Calculations on hexagonal HfRhSn (P-62m) (r2SCAN structure) with r2SCAN + SOC + Boltzmann transport with a constant relaxation time (remark: the same calculation in r2SCAN missed its lab check on Hall coefficients for a constant mean free path; so anisotropic that a polycrystal's value can lie far from the mean; numerically unsure, as it hardly conducts in one direction) yield a weak-field ordinary Hall coefficient at 295 K with the magnetic field along the a axis of 5.95 ×10⁻¹⁰ m³/C, a low-field ordinary Hall coefficient R<sub>H</sub> at 295 K for B ∥ c of -28.5 ×10⁻¹⁰ m³/C and a low-field ordinary Hall constant at 295 K, averaged over field directions (positive if hole-like) of -5.54 ×10⁻¹⁰ m³/C.